First-principles data

r2SCAN run on TiIr (#65) finished: density of states within about 0.2 eV of the Fermi energy = 0.650 states/eV per atom, average Fermi velocity = 3.696 10⁵ m/s
optB88-vdW run on L12 Pt₃Ag, +2% [110] uniaxial strain finished: density of states within about 0.2 eV of the Fermi energy = 0.976 states/eV per atom, average Fermi velocity = 3.953 10⁵ m/s, total energy per atom referenced to zero strain = 2.887 meV/atom, uniaxial stress (+ tensile, − compressive) = 2.602 GPa
PBEsol run on NbRuRhCu (#47), at the lattice parameters of NbRuNiCu finished: density of states within about 0.2 eV of the Fermi energy = 0.876 states/eV per atom, average Fermi velocity = 2.881 10⁵ m/s, unscreened plasma energy averaged over polarisation directions = 4.651 eV, product of resistivity and electron mean free path, averaged over directions = 8.681 10⁻¹⁶ Ω m²
PBEsol run on Zr₂Mo₃Ir (#166), under +1.5% shear between [112̄0] and [11̄00] finished: density of states within about 0.2 eV of the Fermi energy = 0.763 states/eV per atom, total energy per atom referenced to zero strain = 0.855 meV/atom, σ_shear = 1.033 GPa
r2SCAN run on Y₂ZrIr₃ (#164) finished: density of states within about 0.2 eV of the Fermi energy = 0.593 states/eV per atom, unscreened plasma energy averaged over polarisation directions = 5.096 eV, basal-plane Drude plasma energy ħω_p = 5.170 eV, unscreened plasma frequency along c = 4.944 eV, product of resistivity and electron mean free path, averaged over directions = 12.14 10⁻¹⁶ Ω m², resistivity–mean free path product in the basal plane = 11.66 10⁻¹⁶ Ω m²
HSEsol run on Ti₂Pd₃ (#12) finished: density of states within about 0.2 eV of the Fermi energy = 0.475 states/eV per atom
vdW-DF-cx run on NbRh (#65) finished: density of states within about 0.2 eV of the Fermi energy = 0.922 states/eV per atom, average Fermi velocity = 3.897 10⁵ m/s
LDA run on Si₂Ge₃C (#44) finished: density of states within about 0.2 eV of the Fermi energy = 0.043 states/eV per atom
HISS run on HfZr3Sn2N2 (P3m1) finished: density of states within about 0.2 eV of the Fermi energy = 0.338 states/eV per atom
PBEsol run on ordered Ta₂Ge₀.₅Si₀.₅ (#97) finished: density of states within about 0.2 eV of the Fermi energy = 0.568 states/eV per atom, GH = 107.0 GPa, Young's modulus E in the Hill approximation = 276.6 GPa, single-crystal elastic constant C11 = 334.2 GPa, single-crystal elastic constant C12 = 176.8 GPa, single-crystal elastic constant C13 = 163.2 GPa
vdW-DF2 run on In2GaTe3 (P-3m1) finished: density of states within about 0.2 eV of the Fermi energy = 0.479 states/eV per atom, GH = 9.80 GPa, Young's modulus E in the Hill approximation = 26.01 GPa, single-crystal elastic constant C11 = 42.72 GPa, single-crystal elastic constant C12 = 22.27 GPa, single-crystal elastic constant C13 = 16.43 GPa
vdW-DF2 run on Hf₄SiC₂As (#187), at the lattice parameters of Ti₄SiC₂As finished: density of states within about 0.2 eV of the Fermi energy = 0.342 states/eV per atom
r²SCAN+rVV10 run on Hf₂PdIr (#225), at the lattice parameters of Hf₂MnIr finished: density of states within about 0.2 eV of the Fermi energy = 0.685 states/eV per atom
HSE06 run on La2AsO2 (I4/mmm) finished: density of states within about 0.2 eV of the Fermi energy = 0.179 states/eV per atom, GH = 25.84 GPa, Young's modulus E in the Hill approximation = 68.81 GPa, single-crystal elastic constant C11 = 116.5 GPa, single-crystal elastic constant C12 = 65.56 GPa, single-crystal elastic constant C13 = 34.53 GPa
r²SCAN+rVV10 run on FeNiZn2 (P4/mmm) finished: density of states within about 0.2 eV of the Fermi energy = 0.422 states/eV per atom, average Fermi velocity = 4.970 10⁵ m/s, spin polarization near the Fermi level = -32.75 %, maximum atom-resolved spin moment = 2.804 μ_B
rSCAN run on TiRuCoGa (F-43m), at 8 GPa finished: density of states within about 0.2 eV of the Fermi energy = 0.108 states/eV per atom
HSE06 run on Ta2RhCu (P4/mmm) finished: density of states within about 0.2 eV of the Fermi energy = 0.804 states/eV per atom, average Fermi velocity = 4.841 10⁵ m/s
PBEsol run on Nb₂Fe (#140) finished: density of states within about 0.2 eV of the Fermi energy = 1.099 states/eV per atom, GH = 56.46 GPa, Young's modulus E in the Hill approximation = 155.6 GPa, single-crystal elastic constant C11 = 290.4 GPa, single-crystal elastic constant C12 = 192.7 GPa, single-crystal elastic constant C13 = 160.3 GPa
PBEsol run on Y₂CoPtB (#123), +3% biaxial (110) strain at constant perpendicular cell length finished: density of states within about 0.2 eV of the Fermi energy = 0.684 states/eV per atom, total energy per atom referenced to zero strain = 26.98 meV/atom, average in-plane normal stress (+ tensile, − compressive) = 7.522 GPa
r2SCAN run on Ti₅Au (#65) finished: density of states within about 0.2 eV of the Fermi energy = 1.333 states/eV per atom
optB88-vdW run on HfWZr₂C₄ (#47) finished: density of states within about 0.2 eV of the Fermi energy = 0.335 states/eV per atom
MS2 run on YAu₂Ga₃ (#191) finished: density of states within about 0.2 eV of the Fermi energy = 0.294 states/eV per atom
r2SCAN run on PtGe₂ (#58) finished: density of states within about 0.2 eV of the Fermi energy = 0.361 states/eV per atom
PBEsol run on Hf₂Ti₂C (#164) finished: density of states within about 0.2 eV of the Fermi energy = 0.714 states/eV per atom, GH = 72.47 GPa, Young's modulus E in the Hill approximation = 182.8 GPa, single-crystal elastic constant C11 = 268.0 GPa, single-crystal elastic constant C12 = 85.31 GPa, single-crystal elastic constant C13 = 61.00 GPa